Calculated properties

hawleyite (cadmium sulfide), oxygen interstitial / r2SCAN / nearest-neighbour O–S distance, charge state +1 1.58 Å